Simulation summary

At the hybrid DFT (HSE06) level, Pb replacing Si in β-trisilicon tetranitride (lowest formation energy configuration for each q) (remark: not checked against measurements) shows a transition level ε(0/2−) measured from the VBM of 3.21 eV, a rate of change with pressure of ET − EV for the (0/-2) level of -9 meV/GPa and a d(EC − ET)/dp, 0/-2 level of 22 meV/GPa.
According to r2SCAN with HSE06 band edges, Cu replacing Hf in monoclinic hafnium dioxide (P2₁/c, #14) (remark: less sure for a partly filled d or f shell; the host's gap may be too narrow; this method missed its lab check) has a transition level ε(2−/3−) measured from the VBM of 4.06 eV and a transition level ε(2−/3−) measured down from the CBM of 1.62 eV.
According to G0W0 from r2SCAN + r2SCAN relaxation energies, P replacing O in HfZrO₄ (hafnium zirconate) (P2₁, #4) (chemically ordered alloy, host site 2a with 2 Zr/1 Hf/1 O coordination, d_avg = 2.21 Å) (remark: an unsure finite-size correction; the host's gap may be too narrow; not converged with the cell's size; not checked against measurements) has a transition level ε(5+/3+) measured from the VBM of 2.61 eV.
According to r2SCAN with HSE06 band edges, Ti on Zr's site in monoclinic ZrO2 (P21/c) (remark: less sure for a partly filled d or f shell; the host's gap may be too narrow; this method missed its lab check) has a transition level ε(0/1−) measured from the VBM of 4.03 eV and a transition level ε(0/1−) measured down from the CBM of 1.18 eV.
According to DD-RSH-CAM, Ti replacing In in InAl₇N₈ (Cm, #8) (ordered alloy) (remark: less sure for a partly filled d or f shell; this method missed its lab check) has a transition level ε(1+/0) measured from the VBM of 3.89 eV and a transition level ε(1+/0) measured down from the CBM of 1.34 eV.
At the DFT (r2SCAN) level, P on O's site in InGaZnO4 (P2/m) (with its cations ordered, in its lowest form at each charge) (remark: its two charges lie on unlike sites or axes; not checked against measurements) shows a transition level ε(1+/1−) measured from the VBM of 1.63 eV, a rate of change with pressure of ET − EV for the (+1/-1) level of -3 meV/GPa and a d(EC − ET)/dp, +1/-1 level of 23 meV/GPa.
According to hybrid DFT (HSE06), a substitutional vanadium impurity in cubic diamond (carbon) (lowest formation energy configuration for each q) has a transition level ε(1+/0) measured from the VBM of 1.36 eV, a rate of change with pressure of ET − EV for the (+1/0) level of 8 meV/GPa and a d(EC − ET)/dp, +1/0 level of -3 meV/GPa.
At the G0W0 from r2SCAN + r2SCAN relaxation energies level, F replacing C in 4H-carborundum (2b site, CN = 4 (Si), d_avg = 1.88 Å) (remark: an unsure finite-size correction; a charge may not be stable; the host's gap may be too narrow; not converged with the cell's size; not checked against measurements) shows a transition level ε(3+/2+) measured from the VBM of 1.35 eV.